First-principles data

We ran LC-ωPBE-D3(BJ)/SMD//B3LYP-D4 on aqueous Si-F bond hydrolysis in the halogen-etched Si model cluster SiH(SiH₃)₂-F (in neat water with 3 additional explicit waters, associative route) (remark: this method missed its lab check; the change with temperature is unreliable) and found that its lg(k/s⁻¹) per bond from Eyring theory in pure H2O at 80 °C is 1.8 and its lg(k/s⁻¹) per bond from Eyring theory in pure H2O at 160 °C is 2.3.
When the acidic hydrolysis of Si(OSiH₃)₂(NH₂)-OSiH₃ (a SiON cluster model) at the Si-O bond by H₃O⁺ in aqueous solution (extra explicit waters: 3, etchant: 1 M, mechanism: associative) is calculated with PBE0-D3(BJ)/SMD//B3LYP-D4 (remark: this method missed its lab check; the change with temperature is unreliable), the common logarithm of the transition-state theory (TST) rate per bond per second in 1 molar etchant at 80 °C is 6.5 and the common logarithm of the transition-state theory (TST) rate per bond per second in 1 molar etchant at 160 °C is 5.7.
We ran PBE0-D3(BJ)/SMD//B3LYP-D4 on NH₂O⁻ attack on Si(OSiH₃)₃–H (molecular model of native silicon oxide) in water with rupture of the Si–H bond (extra explicit waters: 3, etchant: 1 M, mechanism: associative) (remark: this method missed its lab check; the change with temperature is unreliable) and found that its common logarithm of the transition-state theory (TST) rate per bond per second in 1 molar etchant at 80 °C is 4.4.
We ran PBE0-D3(BJ)/SMD//B3LYP-D4 on aqueous-phase scission of the silicon–oxygen bond in Si(OH)₃-OSiH₃ (a molecular model for SiO₂) by the NH₂O⁻ ion (extra explicit waters: 3, etchant: 1 M, mechanism: associative) (remark: this method missed its lab check; the change with temperature is unreliable) and found that its common logarithm of the transition-state theory (TST) rate per bond per second in 1 molar etchant at 80 °C is 2.9.
We ran PBE0-D3(BJ)/SMD//B3LYP-D4 on aqueous-phase Si–O bond cleavage by H2O in the Si(OH)₃-OGe(OH)₃ model cluster for the oxide of SiGe (in neat water with 3 additional explicit waters, associative route) (remark: this method missed its lab check; the change with temperature is unreliable) and found that its lg(k/s⁻¹) per bond from Eyring theory in pure H2O at 80 °C is 0.5 and its lg(k/s⁻¹) per bond from Eyring theory in pure H2O at 160 °C is 0.7.
When Si-Si bond cleavage in Si(OH)₃-SiH₃ (a cluster model of silicon) by NH₂O⁻ in aqueous solution (extra explicit waters: 3, etchant: 1 M, mechanism: associative) is calculated with DLPNO-CCSD(T)/CBS//B3LYP-D4 plus ωB97M-V/SMD solvation (remark: this method missed its lab check; the change with temperature is unreliable; B3LYP-D4 and ωB97M-V disagree, so the saddle may be misplaced), the common logarithm of the transition-state theory (TST) rate per bond per second in 1 molar etchant at 80 °C is 6.0.
When the aqueous cleavage of the Al-N bond of [Al(OH)3-NH2]⁻ (a cluster model of AlN in an alkali) by acid hydrolysis with H3O⁺ (with 3 extra water molecules treated explicitly, 1 mol L⁻¹ etchant, via hydrolysis) is calculated with LC-ωPBE-D3(BJ)/SMD//B3LYP-D4 (remark: this method missed its lab check; the change with temperature is unreliable; the metal has fewer neighbors than in many solids, so may react far more easily than its film; the metal may hold too few waters; ωB97M-V's barriers on metals are below measured ones), the common logarithm of the transition-state theory (TST) rate per bond per second in 1 molar etchant at 80 °C is 8.4 and the common logarithm of the transition-state theory (TST) rate per bond per second in 1 molar etchant at 160 °C is 9.5.
When H₂O₂-mediated Si–O bond scission in the SiO₂ model cluster Si(OSiH₃)₂(OH)-OSiH₃ in water without cleavage of the etchant's O–O bond (extra explicit waters: 3, etchant: 1 M, mechanism: associative) is calculated with r2SCAN-D4/SMD//B3LYP-D4 (remark: this method missed its lab check; the change with temperature is unreliable), the common logarithm of the transition-state theory (TST) rate per bond per second in 1 molar etchant at 80 °C is -0.8.
We ran DLPNO-CCSD(T)/CBS//B3LYP-D4 plus ωB97M-V/SMD solvation on aqueous-phase OH⁻ attack cleaving the B–O linkage of a B(OH)₂-OSi(OH)₃ cluster representing borosilicate glass (extra explicit waters: 3, etchant: 1 M, mechanism: associative) (remark: this method missed its lab check; the change with temperature is unreliable) and found that its common logarithm of the transition-state theory (TST) rate per bond per second in 1 molar etchant at 80 °C is 5.6.
We ran r2SCAN-D4/SMD//B3LYP-D4 on Si(CH₃)₂(OH)–CH₃ + HF₂⁻(aq) (Si–C cleavage, low-k SiCOH cluster model) (reactants plus 3 explicit H2O, etchant conc. 1 M, direct non-adduct route) (remark: this method missed its lab check; the change with temperature is unreliable; B3LYP-D4 and ωB97M-V disagree, so the saddle may be misplaced) and found that its common logarithm of the transition-state theory (TST) rate per bond per second in 1 molar etchant at 80 °C is -11.1.
We ran ωB97M-V/C-PCM//B3LYP-D4 on the aqueous oxidation of the Si-Si bond of Si(SiH3)2F-SiH3 (a cluster model of silicon) by HO2⁻ (3 further explicit waters, etchant at 1 mol/L, multistep oxidation) (remark: this method missed its lab check; the change with temperature is unreliable; rough, as its top isn't a saddle) and found that its common logarithm of the transition-state theory (TST) rate per bond per second in 1 molar etchant at 80 °C is 7.3.
We ran r2SCAN-D4/SMD//B3LYP-D4 on the aqueous cleavage of the Si-N bond of Si(OH)3-NHSiH3 (a cluster model of silicon nitride) by NH3 (3 further explicit waters, etchant at 1 mol/L, associative path) (remark: this method missed its lab check; the change with temperature is unreliable; ωB97M-V's Si-N barriers are far below those from measured etch rates) and found that its common logarithm of the transition-state theory (TST) rate per bond per second in 1 molar etchant at 80 °C is -1.0.
When the aqueous Ge–Si oxidation reaction between H₂O₂ and the Ge(SiH₃)(OH)₂–SiH₃ molecular cluster model of SiGe (1 further explicit water, etchant at 1 mol/L, multistep oxidation) is calculated with PBE0-D3(BJ)/SMD//B3LYP-D4 (remark: this method missed its lab check; the change with temperature is unreliable; ωB97M-V's barriers for Ge and SiGe are far above those from measured etch rates), the common logarithm of the transition-state theory (TST) rate per bond per second in 1 molar etchant at 80 °C is -3.6.
We ran ωB97M-V/C-PCM//B3LYP-D4 on the aqueous cleavage of the Si-O bond of Si(CH3)-O at a corner of the cage Si4O6, whose other corners bear H (a cluster model of a low-k organosilicate) by F⁻ (extra explicit waters: 3, etchant: 1 M, mechanism: associative) (remark: this method missed its lab check; the change with temperature is unreliable) and found that its common logarithm of the transition-state theory (TST) rate per bond per second in 1 molar etchant at 80 °C is 4.3.
We ran LC-ωPBE-D3(BJ)/SMD//B3LYP-D4 on the hydrolytic cleavage of the Si-Si bond of SiH(SiH₃)₂-SiH₃ in liquid water (cluster model for Si) (model with 3 extra explicit waters, reacting directly in pure water without forming an adduct) (remark: this method missed its lab check; the change with temperature is unreliable) and found that its lg(k/s⁻¹) per bond from Eyring theory in pure H2O at 80 °C is -11.0 and its lg(k/s⁻¹) per bond from Eyring theory in pure H2O at 160 °C is -7.9.
We ran ωB97M-V/C-PCM//B3LYP-D4 on the aqueous reaction of HF with SiF₃–N(SiH₃)₂ (a molecular model of silicon nitride) to cleave the Si–N linkage (extra explicit waters: 3, etchant: 1 M, mechanism: associative) (remark: this method missed its lab check; the change with temperature is unreliable; ωB97M-V's Si-N barriers are far below those from measured etch rates) and found that its common logarithm of the transition-state theory (TST) rate per bond per second in 1 molar etchant at 80 °C is 4.7.